Task: estimate the r2SCAN result for hexagonal ordered Zn0.25Mg0.75 [P6_3/mmc, #194].
Answer: density of states within about 0.2 eV of the Fermi energy 0.300 states/eV per atom

Task: estimate the LAK result for BaAl2HfO6 [P4/mmm] (remark: doubtful: it includes the strain energy of another functional's geometry).
Answer: enthalpy of formation -3.13 eV atom⁻¹